First-principles data

Within TASK, the Si_C substitutional defect near the nitrided SiO<sub>2</sub>/4H-SiC(11-20) interface (5.3 Å into the 4H-SiC from interface 2, at a site bonded to 4 Si) (remark: one site in one model; one charge is only metastable; the same calculation in HSE06 missed its lab check) is found to have a (+2/+1) charge transition level above the VBM of 4H-SiC of -0.46 eV.